DFT (r2SCAN) run on A-La2O3, vacancy-Hf pair (V_La–Hf_La), charge 0, on the O site with 4 La at 2.37 to 2.45 Å (remark: such values missed their lab check, which had only other elements) finished: initial-state La 3d binding-energy shift from the perfect crystal (one atom 3.0 Å from the defect's centre, the lower in value of 2 sorts there) = -0.03 eV, initial-state La 3d binding-energy shift from the perfect crystal (one atom 3.0 Å from the defect's centre, the higher in value of 2 sorts there) = 0.18 eV, initial-state La 3d binding-energy shift from the perfect crystal (one atom 3.4 Å from the defect's centre) = 0.10 eV